According to r2SCAN meta-GGA, ordered PtPdGe0.5Si1.5 in Pm, #6 (-1.5% [001] uniaxial strain) has a longest distance from Pt to its first shell of neighbours of 3.048 Å and a mean transverse strain of 0.542 %.
According to DFT (PBEsol), PtNiGe2 in Pmn21, #31 (-3% [010] uniaxial strain) has a longest distance from Pt to its first shell of neighbours of 2.934 Å and a mean transverse strain of 1.309 %.
According to DFT (PBEsol), Cs2Pt3S2Se2 in Fmm2, #42 (ε_biax = -1% in the (001) plane) has a longest distance from Pt to its first shell of neighbours of 2.465 Å and a strain normal to the (001) plane of 1.244 %.
According to DFT (PBEsol), Fe9PtSn2 in Cmmm, #65 (+1.2% [100] uniaxial strain) has a longest distance from Pt to its first shell of neighbours of 2.661 Å and a mean transverse strain of -0.357 %.
According to DFT (PBE), MnPdPtNi in Pmmm, #47 (under 16 GPa pressure) has a longest distance from Pt to its first shell of neighbours of 2.671 Å and a change in volume of -7.247 %.
According to DFT (PBEsol), ordered PtGe0.5Si0.5 in Pmn21, #31 (ε_biax = +1% in the (010) plane) has a longest distance from Pt to its first shell of neighbours of 3.017 Å and a strain normal to the (010) plane of -1.110 %.
According to DFT (PBE), Mn2Fe3Pt4Ni3 in Amm2 (-1.5% uniaxial strain along [001]) has a longest distance from Pt to its first shell of neighbours of 2.748 Å and a mean transverse strain of 0.476 %.
At the DFT (PBEsol) level, CoPtNi6Si8 in Pm, #6 (under 5 GPa pressure) shows a longest distance from Pt to its first shell of neighbours of 2.746 Å and a change in volume of -2.479 %.
According to DFT (PBEsol), PtNiGe in Pm, #6 (-2% [001] uniaxial strain) has a longest distance from Pt to its first shell of neighbours of 2.904 Å and a mean transverse strain of 0.901 %.